Calculated properties

crystal; system; method; remark; result
non-crystalline InGaZnO4; "O atom (bonded to 3 Ga; 3.76 Å from the defect) at interstitial H (charge +1; as a hydroxyl; nearest metals Ga at 2.5 Å, In at 2.6 Å, In at 2.7 Å, In at 2.9 Å and Ga at 2.9 Å)"; DFT-r2SCAN; "not checked against measurements; a learned potential made the glass; includes a lasting rearrangement of the glass; without the cell's charged background, about 0.2 eV higher per unit of positive charge; with the core hole its sign may differ"; "initial-state O 1s core-level binding energy shift relative to the O average in the defect-free film 0.23 eV; initial-state O 1s core-level binding energy shift relative to the same atom in the defect-free structure 0.19 eV"
amorphous In-Zn oxide (In:Zn = 5:1); "O atom (of a hydroxyl; neighbours Zn at 2.03 Å (which has 5 O), In at 2.15 Å (5 O), In at 2.30 Å (6 O); H at 0.966 Å; 0.97 Å from the defect) at an O vacancy holding two H (charge +2; as one H on metal and a hydroxyl; the missing O was bonded to 4 In and 1 Zn; nearest metals Zn at 2.0 Å, In at 2.3 Å, In at 2.6 Å, In at 2.7 Å and In at 2.8 Å)"; DFT-r2SCAN; "not checked against measurements; a learned potential made the glass; without the cell's charged background, about 0.2 eV higher per unit of positive charge; with the core hole its sign may differ"; "initial-state O 1s core-level binding energy shift relative to the O average in the defect-free film 0.93 eV; initial-state O 1s core-level binding energy shift relative to the same atom in the defect-free structure 1.79 eV"
amorphous In-Ga-Zn-O (In:Ga:Zn = 2:1:2); "O atom (bonded to 3 In and 1 Ga; 2.56 Å from the defect) at an O vacancy holding one H (charge +1; as H on metal; the missing O was bonded to 3 In and 1 Ga; nearest metals Ga at 1.9 Å, In at 2.2 Å, In at 2.4 Å, In at 2.5 Å and Ga at 3.4 Å)"; DFT-r2SCAN; "not checked against measurements; a learned potential made the glass; without the cell's charged background, about 0.2 eV higher per unit of positive charge; with the core hole its sign may differ"; "initial-state O 1s core-level binding energy shift relative to the O average in the defect-free film 0.19 eV; initial-state O 1s core-level binding energy shift relative to the same atom in the defect-free structure 0.20 eV"
amorphous In-Zn oxide (In:Zn = 1:3); "O atom (bonded to 2 In and 1 Zn; 3.08 Å from the defect) at an O vacancy holding one H (charge -1; as H on metal; the missing O was bonded to 1 In and 3 Zn; nearest metals Zn at 1.5 Å, Zn at 1.7 Å, Zn at 1.8 Å, Zn at 2.6 Å and Zn at 2.9 Å)"; DFT-r2SCAN; "not checked against measurements; a learned potential made the glass; metals trap two of the electrons, and in HSE06 such forms are almost never as stable as charge +1; without the cell's charged background, about 0.2 eV higher per unit of positive charge; with the core hole its sign may differ"; "initial-state O 1s core-level binding energy shift relative to the O average in the defect-free film -0.53 eV; initial-state O 1s core-level binding energy shift relative to the same atom in the defect-free structure -0.05 eV"
indium gallium oxide (amorphous, 1 In per 1 Ga); "O atom (bonded to 1 In and 2 Ga; 2.96 Å from the defect) at an O vacancy holding two H (charge +2; as one H on metal and a hydroxyl; the missing O was bonded to 1 In and 2 Ga; nearest metals Ga at 1.6 Å, In at 2.1 Å, Ga at 2.7 Å, Ga at 3.0 Å and In at 3.2 Å)"; DFT-r2SCAN; "not checked against measurements; a learned potential made the glass; without the cell's charged background, about 0.2 eV higher per unit of positive charge; with the core hole its sign may differ"; "initial-state O 1s core-level binding energy shift relative to the O average in the defect-free film -0.22 eV; initial-state O 1s core-level binding energy shift relative to the same atom in the defect-free structure 0.14 eV"
amorphous In-Ga-Zn oxide (In:Ga:Zn = 4:2:3); "O atom (bonded to 1 In and 2 Ga; 3.76 Å from the defect) at interstitial H (charge -1; as H on metal; nearest metals Zn at 1.8 Å, In at 1.9 Å, Zn at 3.0 Å, Zn at 3.1 Å and In at 3.2 Å)"; DFT-r2SCAN; "not checked against measurements; a learned potential made the glass; usually not the lowest form at this charge; without the cell's charged background, about 0.2 eV higher per unit of positive charge; with the core hole its sign may differ"; "initial-state O 1s core-level binding energy shift relative to the O average in the defect-free film -0.14 eV; initial-state O 1s core-level binding energy shift relative to the same atom in the defect-free structure 0.02 eV"
amorphous In2O3; "O atom (bonded to 3 In; 2.00 Å from the defect) at an O vacancy (charge +2; the missing O was bonded to 4 In; nearest metals In at 2.2 Å, In at 2.4 Å, In at 2.4 Å, In at 2.7 Å and In at 4.0 Å)"; DFT-r2SCAN; "not checked against measurements; a learned potential made the glass; without the cell's charged background, about 0.2 eV higher per unit of positive charge; with the core hole its sign may differ"; "initial-state O 1s core-level binding energy shift relative to the O average in the defect-free film 0.29 eV; initial-state O 1s core-level binding energy shift relative to the same atom in the defect-free structure 0.49 eV"
amorphous In-Ga-Zn oxide (In:Ga:Zn = 1:1:2); "O atom (bonded to 1 In and 2 Ga; 3.05 Å from the defect) at an O vacancy holding two H (charge +2; as one H on metal and a hydroxyl; the missing O was bonded to 1 In, 1 Ga and 2 Zn; nearest metals In at 2.0 Å, Zn at 2.2 Å, Zn at 2.4 Å, Ga at 2.6 Å and Zn at 3.5 Å)"; DFT-r2SCAN; "not checked against measurements; a learned potential made the glass; includes a lasting rearrangement of the glass; without the cell's charged background, about 0.2 eV higher per unit of positive charge; with the core hole its sign may differ"; "initial-state O 1s core-level binding energy shift relative to the O average in the defect-free film 0.69 eV; initial-state O 1s core-level binding energy shift relative to the same atom in the defect-free structure -0.09 eV"
gallium zinc oxide (amorphous, 1 Ga per 1 Zn); "O atom (bonded to 2 Ga and 1 Zn; 2.89 Å from the defect) at interstitial H (charge -1; as a hydroxyl; nearest metals Ga at 2.2 Å, Ga at 2.4 Å, Zn at 2.4 Å, Zn at 2.6 Å and Zn at 2.7 Å)"; DFT-r2SCAN; "not checked against measurements; a learned potential made the glass; metals trap two of the electrons, and in HSE06 such forms are almost never as stable as charge +1; includes a lasting rearrangement of the glass; without the cell's charged background, about 0.2 eV higher per unit of positive charge; with the core hole its sign may differ"; "initial-state O 1s core-level binding energy shift relative to the O average in the defect-free film 0.20 eV; initial-state O 1s core-level binding energy shift relative to the same atom in the defect-free structure 0.17 eV"
amorphous In-Ga-Zn-O (In:Ga:Zn = 1:3:6); O atom (neighbours Ga at 1.89 Å (which has 4 O), Ga at 1.91 Å (4 O), Zn at 2.06 Å (5 O), Zn at 2.11 Å (4 O)), melt-quench model no. 1, without defects; DFT-r2SCAN; "not checked against measurements; a learned potential made the glass"; initial-state O 1s core-level binding energy shift relative to the O average in the defect-free film 0.48 eV
amorphous In-Ga-Zn oxide (In:Ga:Zn = 2:1:1); "O atom (bonded to 2 In and 2 Zn; 3.89 Å from the defect) at an O vacancy holding two H (charge +2; as one H on metal and a hydroxyl; the missing O was bonded to 4 In; nearest metals In at 2.0 Å, In at 2.3 Å, In at 2.4 Å, In at 2.7 Å and In at 3.6 Å)"; DFT-r2SCAN; "not checked against measurements; a learned potential made the glass; without the cell's charged background, about 0.2 eV higher per unit of positive charge; with the core hole its sign may differ"; "initial-state O 1s core-level binding energy shift relative to the O average in the defect-free film 0.43 eV; initial-state O 1s core-level binding energy shift relative to the same atom in the defect-free structure 0.20 eV"
gallium zinc oxide (amorphous, 5 Ga per 1 Zn); "O atom (bonded to 3 Ga; 2.55 Å from the defect) at an O vacancy holding one H (charge -1; as H on metal; the missing O was bonded to 3 Ga; nearest metals Ga at 1.6 Å, Ga at 1.8 Å, Ga at 2.1 Å, Ga at 3.4 Å and Ga at 3.4 Å)"; DFT-r2SCAN; "not checked against measurements; a learned potential made the glass; metals trap two of the electrons, and in HSE06 such forms are almost never as stable as charge +1; without the cell's charged background, about 0.2 eV higher per unit of positive charge; with the core hole its sign may differ"; "initial-state O 1s core-level binding energy shift relative to the O average in the defect-free film 0.05 eV; initial-state O 1s core-level binding energy shift relative to the same atom in the defect-free structure 0.08 eV"
amorphous In-Ga-Zn-O (In:Ga:Zn = 1:4:1); "O atom (bonded to 2 Ga and 1 Zn; 3.70 Å from the defect) at interstitial H (charge +1; as a hydroxyl; nearest metals Ga at 2.5 Å, Zn at 2.5 Å, In at 3.0 Å, Ga at 3.4 Å and In at 3.4 Å)"; DFT-r2SCAN; "not checked against measurements; a learned potential made the glass; without the cell's charged background, about 0.2 eV higher per unit of positive charge; with the core hole its sign may differ"; "initial-state O 1s core-level binding energy shift relative to the O average in the defect-free film 0.01 eV; initial-state O 1s core-level binding energy shift relative to the same atom in the defect-free structure 0.28 eV"
amorphous In-Ga-Zn oxide (In:Ga:Zn = 1:1:4); "O atom (bonded to 1 Ga and 3 Zn; 2.71 Å from the defect) at interstitial H (charge -1; as a hydroxyl; nearest metals Zn at 2.5 Å, In at 2.5 Å, Zn at 2.6 Å, Zn at 2.6 Å and In at 2.7 Å)"; DFT-r2SCAN; "not checked against measurements; a learned potential made the glass; it may ionize in a larger cell; metals trap two of the electrons, and in HSE06 such forms are almost never as stable as charge +1; includes a lasting rearrangement of the glass; without the cell's charged background, about 0.2 eV higher per unit of positive charge; with the core hole its sign may differ"; "initial-state O 1s core-level binding energy shift relative to the O average in the defect-free film 0.41 eV; initial-state O 1s core-level binding energy shift relative to the same atom in the defect-free structure -0.12 eV"
amorphous In-Ga-Zn-O (In:Ga:Zn = 2:3:1); "O atom (bonded to 1 In, 1 Ga and 1 Zn; 2.60 Å from the defect) at interstitial H (charge +1; as a hydroxyl; nearest metals Ga at 2.4 Å, Ga at 2.5 Å, Ga at 2.8 Å, Ga at 2.8 Å and In at 3.2 Å)"; DFT-r2SCAN; "not checked against measurements; a learned potential made the glass; without the cell's charged background, about 0.2 eV higher per unit of positive charge; with the core hole its sign may differ"; "initial-state O 1s core-level binding energy shift relative to the O average in the defect-free film -0.15 eV; initial-state O 1s core-level binding energy shift relative to the same atom in the defect-free structure 0.09 eV"
amorphous In-Ga-Zn oxide (In:Ga:Zn = 3:2:1); "O atom (bonded to 1 In, 1 Ga and 2 Zn; to 1 In, 1 Ga and 1 Zn without the defect; 2.77 Å from the defect) at interstitial H (charge -1; as a hydroxyl; nearest metals Zn at 2.3 Å, Ga at 2.5 Å, In at 2.7 Å, In at 2.7 Å and In at 2.7 Å)"; DFT-r2SCAN; "not checked against measurements; a learned potential made the glass; it may ionize in a larger cell; metals trap two of the electrons, and in HSE06 such forms are almost never as stable as charge +1; includes a lasting rearrangement of the glass; without the cell's charged background, about 0.2 eV higher per unit of positive charge; with the core hole its sign may differ"; "initial-state O 1s core-level binding energy shift relative to the O average in the defect-free film 0.41 eV; initial-state O 1s core-level binding energy shift relative to the same atom in the defect-free structure 0.18 eV"